Simulation summary

| crystal | space group | theory | magnetic moment [μB per atom] |
|---|---|---|---|
| tetragonal Rh₂TeO₆ | #136 | r2SCAN meta-GGA | 0.00 |